DFT results

At the RPBE level, Cu(P) Σ11 (113)/[1-10] symmetric tilt grain boundary, fcc Cu host with P at the boundary (one solute atom per 0.85 nm²) (remark: only its sign in r2SCAN was checked against measurements) shows a Rice-Wang change in work of separation per solute atom, solute at its most stable site on either fracture surface (negative if embrittling) of -0.92 eV.